Calculated properties

Q: What does r²SCAN+rVV10 give for Rb2AuAs (No. 63)?
A: The ρ is 5.78 g/cc and the cohesive energy of the solid is 2.72 eV atom⁻¹.